Calculations on the (111) facet of fluorite cadmium(II) fluoride (film 19.0 angstroms in thickness) with revPBE+D3(BJ) yield an electron affinity of 5.01 eV. In experiments on CdF2 (fluorite, Fm-3m), the electron affinity is 4 eV (single crystal, photoemission yield). Calculations on the (11-20) facet of wurtzite indium(III) phosphide (space group P6$_3$mc) (film 4.2 angstroms in thickness) with DFT-PBE yield an electron affinity of 3.53 eV. In experiments on InP (F-43m), the electron affinity is 4.4 eV (300 K). Calculations on the (11-20) facet of In$_2$GaSb$_3$ (space group P3m1) (film 9.0 angstroms in thickness) with DFT (LDA) yield an electron affinity of 3.98 eV. Calculations on a 2D sheet of 6R-lead diiodide (space group R-3m) (1 layer thick) with rev-vdW-DF2 yield an electron affinity of 3.96 eV. Calculations on the (10-11) surface of hexagonal-diamond Ge (space group P63/mmc) (17.1 Å film, hydrogen-capped) with DFT (LDA) yield an electron affinity of 3.58 eV. With HSE06@PBE, we obtain for a 2D sheet of Mo$_3$WS$_8$ an electron affinity of 3.69 eV. With DFT (LDA), we obtain for the (100) facet of dicesium trisulfide (space group Cmc2$_1$) (film 15.1 angstroms in thickness) an electron affinity of 3.04 eV. With DFT-PBE, we obtain for the (11-20) surface of PdHfO3 (space group R-3) (8.2 Å film) (remark: doubtful: the cells may differ in a second way, such as a distortion that only some of them made, so their differences needn't come from the stated change) an electron affinity of 5.26 eV.